First-principles data

1. MgO (space group Fm-3m), Ti dopant on a Mg site adjacent to a B dopant on a Mg site, charge +1, C1 symmetry, local vibrational mode: the 3rd highest of 4, mostly of atoms other than the defect's B: RPBE at r2SCAN's lattice (remark: its lab check passed, but had no case like this) harmonic vibrational frequency 811 cm-1